Simulation summary

silanol-terminated SiO2(101) in the α-cristobalite structure, αOH = 4.9 OH/nm² (single silanols only), reaction O-H* + Cr(acac)3 → O-Cr(acac)2* + Hacac (first ligand exchange), 1.63 nm² surface cell | HSE06-D3(BJ)//r2SCAN+rVV10 (remark: not checked against measurements) | desorption energy E_des (gaseous product): 1.31 eV